Calculated properties

crystal  symmetry  system  functional  result
trigonal Mg₂EuSb₂  #164  face: (0 0 1)  PET-OMat, on slabs that it relaxed and DFT didn't  area-weighted surface energy ⟨γ⟩ from the Wulff construction (MLIP-relaxed slabs, no DFT relaxation) 0.40 J m-2; A_hkl/A_total of the dominant {hkl} form in the Wulff construction (MLIP-only slab relaxation) 91 %; Wulff shape flatness (slabs relaxed with an MLIP only) 1; elongation of the equilibrium crystal habit, based on surface slabs optimised with a machine-learned potential alone 1.11; ECS sphericity from surface slabs optimised with an ML potential alone 0.83; percentage of {001} faces in the equilibrium morphology by area, from slabs optimized solely with a machine-learning force field 9 %
trigonal CrLiS₂  #164  face: (0 0 1)  PET-OMat, on slabs that it relaxed and DFT didn't  area-weighted surface energy ⟨γ⟩ from the Wulff construction (MLIP-relaxed slabs, no DFT relaxation) 0.59 J m-2; A_hkl/A_total of the dominant {hkl} form in the Wulff construction (MLIP-only slab relaxation) 56 %; Wulff shape flatness (slabs relaxed with an MLIP only) 1.33; elongation of the equilibrium crystal habit, based on surface slabs optimised with a machine-learned potential alone 1; ECS sphericity from surface slabs optimised with an ML potential alone 0.89; percentage of {001} faces in the equilibrium morphology by area, from slabs optimized solely with a machine-learning force field 8 %
orthorhombic LaAsS  #62  -  PET-OMat, on slabs that it relaxed and DFT didn't  area-weighted surface energy ⟨γ⟩ from the Wulff construction (MLIP-relaxed slabs, no DFT relaxation) 0.55 J m-2; A_hkl/A_total of the dominant {hkl} form in the Wulff construction (MLIP-only slab relaxation) 51 %; Wulff shape flatness (slabs relaxed with an MLIP only) 1.39; elongation of the equilibrium crystal habit, based on surface slabs optimised with a machine-learned potential alone 1.09; ECS sphericity from surface slabs optimised with an ML potential alone 0.88
trigonal AlMgLiF₆  #149  -  PET-OMat, on slabs that it relaxed and DFT didn't  area-weighted surface energy ⟨γ⟩ from the Wulff construction (MLIP-relaxed slabs, no DFT relaxation) 0.40 J m-2; A_hkl/A_total of the dominant {hkl} form in the Wulff construction (MLIP-only slab relaxation) 40 %; Wulff shape flatness (slabs relaxed with an MLIP only) 2.64; elongation of the equilibrium crystal habit, based on surface slabs optimised with a machine-learned potential alone 1; ECS sphericity from surface slabs optimised with an ML potential alone 0.81
tetragonal ScSrGe  #139  -  PET-OMat, on slabs that it relaxed and DFT didn't  area-weighted surface energy ⟨γ⟩ from the Wulff construction (MLIP-relaxed slabs, no DFT relaxation) 0.46 J m-2; A_hkl/A_total of the dominant {hkl} form in the Wulff construction (MLIP-only slab relaxation) 58 %; Wulff shape flatness (slabs relaxed with an MLIP only) 2.8; elongation of the equilibrium crystal habit, based on surface slabs optimised with a machine-learned potential alone 1; ECS sphericity from surface slabs optimised with an ML potential alone 0.76
orthorhombic LaOSe  #64  -  PET-OMat, on slabs that it relaxed and DFT didn't  area-weighted surface energy ⟨γ⟩ from the Wulff construction (MLIP-relaxed slabs, no DFT relaxation) 0.47 J m-2; A_hkl/A_total of the dominant {hkl} form in the Wulff construction (MLIP-only slab relaxation) 79 %; Wulff shape flatness (slabs relaxed with an MLIP only) 1.44; elongation of the equilibrium crystal habit, based on surface slabs optimised with a machine-learned potential alone 1.01; ECS sphericity from surface slabs optimised with an ML potential alone 0.88